Computed values

Ba4InGa3Bi4 (space group P3m1) by DFT (PBEsol) => cell volume per atom 33 Å3/atom
TiRhPtZn (space group I-4m2), Mn_Rh, x_Mn = 20% by PBEsol+DMFT => max. long-lived d moment (PM state) 2.930 Bohr magnetons, largest instantaneous d-shell magnetic moment 3.183 Bohr magnetons
Mg3TiNi4 (space group P4/mmm) by HSE06 hybrid DFT => DOS within ~0.4 eV of EF 0.414 states/eV per atom
ZrSnS3Se (space group Pmn21), neutral Zr interstitial, 24-atom cell by mBEEF (remark: doubtful) => net spin magnetization integrated over the cell 0.443 Bohr magnetons, maximum local spin moment 0.085 Bohr magnetons
Pd4Te (space group P-421c), (110) surface, 11.4 Å film by r2SCAN meta-GGA => mean nearest-neighbour (NN) spacing 2.646 angstrom, z_max − z_min of the slab's atomic positions 9.710 angstrom, shortest nearest-neighbor distance 2.606 angstrom
Cs2K2CdAs2 (space group R-3m) by WC => electron band mass 0.29 m0
SrRh2Ga2 (space group Fddd), (010) surface, 10.5 Å film by r2SCAN meta-GGA => mean nearest-neighbour (NN) spacing 2.579 angstrom, z_max − z_min of the slab's atomic positions 9.073 angstrom, shortest nearest-neighbor distance 2.407 angstrom
AgCd2GaSe4 (space group I-42m), (100) face, 9.0 Å thick layer by r2SCAN meta-GGA => surface energy γ 0.6 J/m2
Ru2O5 (space group C2/m) by MACE-MPA-0 (machine-learned potential) => ΔEf -1.0 eV per atom
Au2GeSb (space group Pmmn) by DFT (PBEsol) => DOS within ~0.2 eV of EF 0.404 states/eV per atom
NaCrSe2 (space group R3m), Cl_Se (site 2 of 2), sublattice concentration 1/14 by PBEsol+DMFT => max. long-lived d moment (PM state) 3.558 Bohr magnetons, largest instantaneous d-shell magnetic moment 3.716 Bohr magnetons
Ta2V6Pd (space group Immm) by PET-OMat-S (machine-learned potential) => ΔEf -0.1 eV per atom
Na2BeGeSe4 (space group I-4), Se_Na^0 (site 2 of 2), 32-atom supercell, referenced to the pure elements by DFT-LDA (remark: doubtful: it includes the strain energy of another functional's geometry) => formation energy 3.5 eV
CdHg5Te6 (space group P1), Va_Te^0 (site 1 of 6), 24-atom supercell, referenced to the pure elements by r2SCAN meta-GGA => formation energy 1.2 eV
LiCaCoH6 (space group F-43m), (110) face, 4.7 Å thick layer by MACE-MPA-0+D3(BJ) (machine-learned potential) => surface energy γ 0.8 J/m2
Pt5Se8Te2 (space group P-3m1), Va_Pt^0 (site 2 of 3), supercell size: 45 atoms by rVV10 => DOS within ~0.4 eV of EF 0.341 states/eV per atom
Ta2MoCo (space group P4/mmm), (110) surface, 8.9 Å film by DFT (PBEsol) => electron work function 4.7 eV
Sc5Ag4Al (space group P4/mmm), (110) face, 9.6 Å thick layer by PET-MAD-S 1.6 (machine-learned potential) => surface energy γ 1.3 J/m2
Hf3AuGa3 (space group C2/m), (001) face, 12.5 Å thick layer by DFT (PBEsol) => electron work function 4.2 eV
SiAs, Va_Si^0 (site 2 of 3) in a sheet, supercell size: 36 atoms by DFT-LDA => EA 4.7 eV
Hf3NbAl2C2 (space group P3m1) by r2SCAN meta-GGA => DOS within ~0.4 eV of EF 0.311 states/eV per atom
Cd4HgSeTe4 (space group Cm), (010) face, 6.8 Å thick layer by HISS => ionisation energy 6.0 eV
Fe2CoNi2 (space group R-3m), (10-11) face, 6.4 Å thick layer by r2SCAN+rVV10 (remark: doubtful: it includes the strain energy of another functional's geometry) => surface energy γ 2.7 J/m2
RhPd14Ag (space group Amm2) by r2SCAN meta-GGA => cell length a 9.090 angstrom, b 5.531 angstrom, unit-cell parameter c 9.589 angstrom
MgCdZn6S8 (space group P-42m), Zn_S^0 (next to 1 Mg and 3 Zn), supercell size: 32 atoms by SCAN+rVV10 => calculated maximum gap around the Fermi energy 1.571 eV, calculated energy separation between the highest filled and lowest empty states 0.000 eV
pyrite-type PdN2 by AM05 => calculated energy separation between the highest filled and lowest empty states 0.029 eV
BeZn3S4 (space group I-42m), (100) surface, 5.2 Å film by HSE06 hybrid DFT => calculated electronic band gap 1.8 eV
MgTi2Pd4Zn (space group R-3m) by HSE06 hybrid DFT => DOS within ~0.4 eV of EF 0.598 states/eV per atom
YTi2Al4 (space group I4/mmm), (100) face, 10.3 Å thick layer by r2SCAN meta-GGA => electron work function 4.5 eV
In2AlP3 (space group Cmc2_1), (110) face, 11.9 Å thick layer by mBEEF => EA 3.7 eV
SrAu2Cu (space group R-3m) by PET-OMat-S (machine-learned potential) => cell volume per atom 23 Å3/atom
Au3SnP7 (space group P2_1/m), Sb_Sn, sublattice concentration 1/4 by BLYP+D3 (remark: doubtful: it includes the strain energy of another functional's geometry) => substitutional energy 1.0 eV